- Fe₄TaSc (F4̄3m): DFT (r2SCAN) magnetization M 1.22 μB per atom
- IrSeBr (Pmn2₁): r²SCAN+rVV10 ΔE_f -0.17 eV/atom
- PdCoFe₂N (P4/mmm): DFT (r2SCAN) mass density 8.66 g/cm³, decomposition energy (negative if stable) 162 meV atom⁻¹, atomisation energy per atom 4.60 eV/atom, density of states at the Fermi energy 0.39 per eV per atom
- ScPbCsSe₃ (Cmcm): r²SCAN+rVV10 magnetization M 0.00 μB per atom
- SnK₂TeO₆ (P3̄1c): r²SCAN+rVV10 ΔE_f -1.74 eV/atom
- Pt₂KB₂ (I4/mmm): DFT (PBE) mean atomic volume 19.6 Å3/atom
- IrOF₃ (Cc): DFT (r2SCAN) mass density 7.28 g/cm³, atomisation energy per atom 3.93 eV/atom
- ZnCo₄Fe₂As (P4/mmm): DFT (r2SCAN) ΔE_f -0.12 eV/atom